First-principles data

## Ca2Ag3AuGe2S8 in P2
PET-OMAD-S (machine-learned potential) results
remark: doubtful: the cell and its end members may not have kept one structure
enthalpy of mixing ΔH_mix from the I222 end members CaAg2GeS4 and CaAu2GeS4: 2.987 meV atom⁻¹

## CaAgAuGeS4 in C2
PET-OMAD-S (machine-learned potential) results
remark: doubtful: the cell and its end members may not have kept one structure
enthalpy of mixing ΔH_mix from the I222 end members CaAg2GeS4 and CaAu2GeS4: 3.652 meV atom⁻¹

## Ca2AgAu3Ge2S8 in P2
SCAN+rVV10 results
remark: doubtful: it includes the strain energy of another functional's geometry
enthalpy of mixing ΔH_mix from the I222 end members CaAg2GeS4 and CaAu2GeS4: 7.756 meV atom⁻¹